Simulation summary

Within BEEF-vdW on rev-vdW-DF2 geometries, an ordered monolayer of the sulfonic acid C10H5F17O3S (R-SO3H → RSO3* + H*, R = 1H,1H,2H,2H-perfluorodecyl, H* on a surface anion) on bare m-WO3(001) surface (3.69 molecules per nm², 2 per cell) (remark: this kind of calculation missed its lab check; such changes were mostly too negative; protons moved, so the layer isn't quite the equation's product) is found to have a change in work function after coating, taken as the vacuum-level step with band bending neglected of 0.20 eV.
Within optB88-vdW//rev-vdW-DF2, *HCOOH → *HCOO + *H over Mo(111) (remark: not checked against measurements) is found to have a ΔE_rxn (species adsorbed separately) of -1.10 eV.
Within ωB97X-D3(BJ), the transition state of the gas-phase reaction CoCp(CO)2 + Si(NH2)4 → Co(NHSi(NH2)3)(CO)2 + CpH (triplet path; second reactant: a molecular model of an amino group; surface modeled: silicon nitride) (remark: another of the model's groups binds in the highest saddle, which may lie too low) is found to have a magnitude of the imaginary vibrational frequency of 995 cm^-1, a bond length d_Co–N of the additional bond between the two reacting species of 2.35 Å, a Mayer bond order for the additional inter-reactant Co-N bond of 0.24, a Hirshfeld partial charge summed over the first reactant's atoms of -0.01 e and an α minus β electron population on the first reactant's atoms of 1.87.
the reactant complex of the gas-phase abstraction Ru(CH3)Cp(CO)2 + H → Ru(CH2)Cp(CO)2 + H2 (doublet) was studied in PW6B95-D3(BJ)//ωB97X-D3(BJ) (remark: not checked against measurements), where its relative enthalpy at 298 K (vs. separated reactants) equals -0.5 kJ/mol.